Simulation summary

Task: estimate the HSE06 result for an Ag_Si center in C40 CrSi2 (substituted fraction x = 1/18).
Answer: computed widest gap near the Fermi level 0.742 eV
In the lab, undoped CrSi2 (P6222) shows a band gap of 0.3 eV (300 K).

Q: What does r2SCAN give for Zn substituting for Si in Cu2HgSiSe4 (space group Pmn21) (1 in 4)?
A: The lattice constant a is 8.031 Å, the lattice constant b is 6.836 Å, the lattice constant c is 6.605 Å, the mean distance from the doped site to its 4 nearest neighbours is 2.421 Å and the change in volume per atom is 0.603 %.